Computed values

Formula, Space group, Functional, Magnetic moment per atom [μB/atom]
Mn2NH, P-3m1, r2SCAN, 0.0
TlF (thallium fluoride), Pmmn, r2SCAN+rVV10, 0.0
SrHf(PO4)2, C2/m, r2SCAN, 0.0
Na3Ac3Se2S4, P-3m1, r2SCAN, 0.0
KB2F7, P1, r2SCAN+rVV10, 0.0
lithium zinc tin phosphide Li4Zn7Sn3P10, C2, r2SCAN+rVV10, 0.0
Rb2Na2BeP2, R-3m, r2SCAN, 0.0
YbZr3Ag2, P4/mmm, PBE, 0.0